1. clean (100) surface of silicon with p(2×2) ordering of buckled dimers, C atom (bonded to 2 H, C and S) of intact adsorbed BuSH, surface coverage 0.85 nm⁻²: r2SCAN+rVV10 d(C–H) 1.09 Å, C–C bond length 1.52 Å, d(C–S) 1.83 Å, height z (z = 0 at the top heavy atom of the adsorbate-free surface) 1.7 Å
2. bare amorphous InGaZnO4, C atom (bonded to 3 H and Ga; C-Ga 1.95 Å) of intact adsorbed GaMe3, coverage 0.86 per nm²: r2SCAN+rVV10 (remark: one small patch, and a learned potential made the glass; at best metastable, as a reacted form is lower) d(C–H) 1.09 Å, height z (z = 0 at the top heavy atom of the adsorbate-free surface) 2.8 Å
3. beta-Si3N4 in P63/m, C on Si's site next to interstitial H, charge -1, Cs symmetry: r2SCAN meta-GGA (remark: the defect has a further local mode, which wasn't calculated) length of the defect's C-H bond 1.092 Å, total magnetic moment (spin contribution) 0 μB
4. hydroxylated α-Al2O3(0001), with 15.3 bridging OH per nm², C atom (in C3H9HfO3; bonded to 3 H and O; one of 3 alike) of the adsorbed product of the step O-H* + Hf(OMe)4 → O-Hf(OMe)3* + MeOH, coverage 0.73 per nm²: r2SCAN+rVV10 (remark: the product may have lower forms) d(C–H) 1.10 Å, d(C–O) 1.40 Å, height z (z = 0 at the top heavy atom of the adsorbate-free surface) 3.5 Å
5. clean Ir(111) surface, C atom (bonded to H and 2 C, and to Ir of the surface; one of 3 alike) of intact adsorbed pyridine, surface coverage 0.98 nm⁻²: r2SCAN+rVV10 d(C–H) 1.09 Å, min. C-C bond distance 1.43 Å, longest C–C bond 1.47 Å, length of the C-Ir bond to the substrate 2.19 Å, height z (z = 0 at the top heavy atom of the adsorbate-free surface) 2.2 Å
6. TiN(111), with a full layer of O in the places of the next N, and H on one O in three, C atom (bonded to 3 H and C; one of 3 alike) of intact adsorbed GaEt3, coverage 1.08 per nm²: r2SCAN+rVV10 (remark: an idealized termination) d(C–H) 1.09 Å, C–C bond length 1.54 Å, height z (z = 0 at the top heavy atom of the adsorbate-free surface) 2.9 Å
7. α-cristobalite SiO₂(101) with 4.9 Q³ silanols/nm², C atom (in C5H14InO; bonded to 3 H and C; one of 2 alike) of reacted InMe2(OiPr) (turned into C5H14InO (with H from the slab, on O)), surface coverage 0.61 nm⁻²: r2SCAN+rVV10 (remark: other products may be lower) d(C–H) 1.09 Å, C–C bond length 1.52 Å, height z (z = 0 at the top heavy atom of the adsorbate-free surface) 1.6 Å
8. clean W(110) surface, C atom (bonded to H, N and C, and to W of the surface; one of 2 alike) of intact adsorbed imidazole, surface coverage 0.88 nm⁻²: r2SCAN+rVV10 d(C–H) 1.08 Å, d(C–N) 1.43 Å, C–C bond length 1.46 Å, length of the C-W bond to the substrate 2.15 Å, height z (z = 0 at the top heavy atom of the adsorbate-free surface) 2.1 Å
9. Y₂O₃(111) (bixbyite, hydroxylated, bridging OH: 3.1 nm⁻²), C atom (in C2H5S; bonded to 3 H and C) of the adsorbed product of the step OH* + EtSH → SEt* + H2O, surface coverage 0.52 nm⁻²: r2SCAN+rVV10 (remark: the product may have lower forms) d(C–H) 1.09 Å, C–C bond length 1.52 Å, height z (z = 0 at the top heavy atom of the adsorbate-free surface) 2.4 Å
10. clean Ru(0001) surface, C atom (in C2H6Al; bonded to 3 H and Al, and to Ru of the surface) of the adsorbed product of the step AlMe3 → AlMe2* + Me*, surface coverage 0.99 nm⁻²: r2SCAN+rVV10 (remark: the product may have lower forms) d(C–H) 1.10 Å, d(C–Al) 2.21 Å, length of the C-Ru bond to the substrate 2.27 Å, height z (z = 0 at the top heavy atom of the adsorbate-free surface) 2.3 Å
11. clean (110)-oriented NiAl surface, C atom (bonded to H and C, and to Al and 2 Ni of the surface; one of 2 alike) of intact adsorbed C2H2, surface coverage 1.08 nm⁻²: r2SCAN+rVV10 d(C–H) 1.09 Å, C–C bond length 1.39 Å, length of the C-Al bond to the substrate 2.01 Å, shortest C–Ni bond length to the surface 2.08 Å, longest C–Ni(surf) bond length 2.09 Å, height z (z = 0 at the top heavy atom of the adsorbate-free surface) 1.3 Å
12. bare NiSi(010), in the setting Pnma, whose b is the shortest axis, C atom (bonded to 2 H, C and S) of intact adsorbed EtSH, coverage 0.89 per nm²: r2SCAN+rVV10 (remark: the thin slab distorts; the surface is metastable, as it has a lower form; at best metastable, as a reacted form is lower) d(C–H) 1.09 Å, C–C bond length 1.51 Å, d(C–S) 1.83 Å, height z (z = 0 at the top heavy atom of the adsorbate-free surface) 3.5 Å
13. clean Cu(111) surface, C atom (bonded to H and 2 N; C-N 1.33 to 1.35 Å) of intact adsorbed 1,2,4-triazole, surface coverage 1.14 nm⁻²: r2SCAN+rVV10 d(C–H) 1.08 Å, height z (z = 0 at the top heavy atom of the adsorbate-free surface) 3.1 Å
14. gaseous 1,2,4-triazole, C atom (bonded to H and 2 N; C-N 1.32 to 1.36 Å), isolated, in vacuum: r2SCAN+rVV10 d(C–H) 1.08 Å
15. amorphous HfO₂ with 6.7 OH groups/nm², C atom (bonded to 3 H and Si; one of 2 alike) of intact adsorbed SiMe2(NMe2)2, surface coverage 0.84 nm⁻²: r2SCAN+rVV10 (remark: one small patch, and a learned potential made the glass) d(C–H) 1.09 Å, d(C–Si) 1.85 Å, height z (z = 0 at the top heavy atom of the adsorbate-free surface) -0.2 Å
16. monoclinic ZrO₂(1̄11) hydroxylated to 4.5 bridged OH groups/nm², C atom (in C4H9S; bonded to 2 H and 2 C; one of 2 alike) of reacted BuSH (split into C4H9S (on Zr) and H (on O)), surface coverage 0.75 nm⁻²: r2SCAN+rVV10 (remark: other products may be lower) d(C–H) 1.10 Å, C–C bond length 1.52 Å, height z (z = 0 at the top heavy atom of the adsorbate-free surface) 2.0 Å
17. bare RuAl(110), C atom (bonded to H, 2 C and Ru; one of 8 alike) of intact adsorbed RuCp2, coverage 1.00 per nm²: r2SCAN+rVV10 (remark: at best metastable, as a reacted form is lower) d(C–H) 1.08 Å, C–C bond length 1.43 Å, d(C–Ru) 2.17 Å, height z (z = 0 at the top heavy atom of the adsorbate-free surface) 6.1 Å
18. 4H-SiC in P63mc, C on Si's site next to interstitial H, 4H polytype, charge -1, Cs symmetry: r2SCAN meta-GGA length of the defect's C-H bond 1.101 Å, total magnetic moment (spin contribution) 0 μB
19. gaseous triethylaluminium (AlEt3), C atom (bonded to 3 H and C; one of 3 alike), isolated, in vacuum: r2SCAN+rVV10 d(C–H) 1.09 Å, C–C bond length 1.53 Å
20. clean Mo(110) surface, C atom (bonded to H, 2 C and Mo; one of 6 alike) of intact adsorbed Mo(C6H6)2, surface coverage 0.89 nm⁻²: r2SCAN+rVV10 (remark: partly dissociated, with a bond stretched by over 18%; at best metastable, as a reacted form is lower) d(C–H) 1.08 Å, min. C-C bond distance 1.41 Å, longest C–C bond 1.43 Å, d(C–Mo) 2.28 Å, height z (z = 0 at the top heavy atom of the adsorbate-free surface) 3.8 Å
21. bare TiSi₂ (001) substrate (C54 phase), C atom (bonded to H and 2 C) of intact adsorbed acetylacetone (enol), surface coverage 0.64 nm⁻²: r2SCAN+rVV10 (remark: the thin slab distorts; the surface is metastable, as it has a lower form) d(C–H) 1.09 Å, min. C-C bond distance 1.35 Å, longest C–C bond 1.49 Å, height z (z = 0 at the top heavy atom of the adsorbate-free surface) 3.1 Å
22. clean Rh(111) surface, C atom (in C2H6Si; bonded to 3 H and Si; one of 2 alike) of reacted SiMe3Cl (split into C2H6Si (on Rh), CH3 (on Rh) and Cl (on Rh)), surface coverage 1.01 nm⁻²: r2SCAN+rVV10 (remark: other products may be lower) d(C–H) 1.09 Å, d(C–Si) 1.88 Å, height z (z = 0 at the top heavy atom of the adsorbate-free surface) 3.2 Å